- K₂MnCl₄Br₂ (I4/mmm): GGA-PBEsol lattice constant a 6.914 Å, lattice constant c 9.811 Å, density 3.079 g/cm³, mean distance to the nearest neighbour 2.560 Å, shortest distance from Br to its first shell of neighbours 2.435 Å, longest distance from Br to its first shell of neighbours 2.435 Å
- K2Ga2O2TeS (Pmm2): r²SCAN lattice constant a 3.343 Å, lattice constant b 4.005 Å, lattice constant c 13.77 Å, density 3.686 g/cm³, mean distance to the nearest neighbour 2.235 Å
- Zr6O3N (R3): r²SCAN lattice constant a 5.631 Å, lattice constant c 15.74 Å, density 7.021 g/cm³, mean distance to the nearest neighbour 2.257 Å
- C4H9NO2Se (P-1), -0.5% uniaxial strain along [010]: r2SCAN+D3(BJ) lattice constant a 5.188 Å, lattice constant b 5.436 Å, lattice constant c 11.48 Å, density 2.014 g/cm³, mean distance to the nearest neighbour 1.152 Å, shortest distance from Se to its first shell of neighbours 1.468 Å
- Ca₂ReRh₃ (R3̄m): GGA-PBEsol lattice constant a 5.532 Å, lattice constant c 11.97 Å, density 9.028 g/cm³, mean distance to the nearest neighbour 2.689 Å
- VZrCN (R3m), +1% uniaxial strain along [0001]: r²SCAN lattice constant a 3.112 Å, lattice constant c 15.32 Å, density 6.522 g/cm³, mean distance to the nearest neighbour 2.165 Å, shortest distance from V to its first shell of neighbours 2.105 Å, longest distance from V to its first shell of neighbours 2.179 Å
- 6R-tantalum diselenide, -1% [112̄0] uniaxial strain: r2SCAN+D3(BJ) lattice constant a 3.464 Å, lattice constant c 37.92 Å, density 8.622 g/cm³, mean distance to the nearest neighbour 2.584 Å, shortest distance from Ta to its first shell of neighbours 2.582 Å, longest distance from Ta to its first shell of neighbours 2.597 Å [lab value: unstrained TaSe2 (2H, P63/mmc): density = 8.66 g/cm³; unstrained TaSe2 (6R, R3m): a = 3.46 Å]
- monoclinic benzene (C₆H₆), at p = 2 GPa: HSE06+D3 lattice constant a 5.346 Å, lattice constant b 5.307 Å, lattice constant c 7.432 Å, density 1.308 g/cm³, mean distance to the nearest neighbour 1.081 Å, shortest distance from C to its first shell of neighbours 1.081 Å
- Fe₄Al₃ (I4/mmm): GGA-PBEsol lattice constant a 2.942 Å, lattice constant c 19.67 Å, density 5.938 g/cm³, mean distance to the nearest neighbour 2.458 Å
- MgCdZn2S4 (R3m), -0.75% biaxial strain in the (0001) plane: r²SCAN lattice constant a 3.908 Å, lattice constant c 39.07 Å, density 3.816 g/cm³, mean distance to the nearest neighbour 2.369 Å, shortest distance from Zn to its first shell of neighbours 2.322 Å, longest distance from Zn to its first shell of neighbours 2.375 Å
- SbGaSe2Te (R3m), at 8 GPa: r2SCAN+D3(BJ) lattice constant a 3.813 Å, lattice constant c 53.72 Å, density 7.027 g/cm³, mean distance to the nearest neighbour 2.704 Å, shortest distance from Te to its first shell of neighbours 2.624 Å, longest distance from Te to its first shell of neighbours 2.866 Å
- La₄CuO₇ (C2/m): r²SCAN lattice constant a 13.34 Å, lattice constant b 4.050 Å, lattice constant c 9.205 Å, density 6.685 g/cm³, mean distance to the nearest neighbour 2.200 Å, β of the conventional cell 133.1 °